| formula | symmetry | system | theory | result |
|---|---|---|---|---|
| Hg$_{3}$ZnS$_{4}$ | P$\bar{4}$3m, no. 215 | S-on-Zn antisite defect | HSE06 hybrid DFT | (4+/2+) thermodynamic transition level above the valence band edge 0.08 eV; (4+/2+) thermodynamic transition level below the conduction band edge 0.97 eV; (2+/+) thermodynamic transition level above the valence band edge 0.29 eV; (2+/+) thermodynamic transition level below the conduction band edge 0.75 eV; (+/0) thermodynamic transition level above the valence band edge 0.70 eV; donor ionization energy (+/0) 0.34 eV |
| Ga$_{4}$As$_{3}$P | P$\bar{4}$3m, no. 215 | O substitutional on As, Δμ at the growth limit of lowest defect ΔH$_{f}$ | r2SCAN with HSE06 band edges | defect formation energy at the valence band maximum (q = +1) 1.59 eV; defect formation energy at the valence band maximum (q = 0) 2.65 eV; defect formation energy at the valence band maximum (q = -1) 3.41 eV; defect formation energy at the valence band maximum (q = -2) 5.58 eV; defect formation energy at the valence band maximum (q = -3) 7.55 eV |